Formula	System	Functional	Remark	Valence band maximum relative to the Fermi level [eV]	Distance of the Fermi level below the bottom of the conduction band [eV]
2H-stacked WS₂ (P63/mmc) in which antimony substitutes for 1% of the sulfur atoms (impurity density 3.7×10²⁰ cm⁻³)	bulk layered host at its undoped r2SCAN+rVV10 lattice constants, regularly spaced neutral dopants, without spin-orbit effects	r²SCAN on r²SCAN+rVV10 geometries	not checked against measurements	0.248	1.360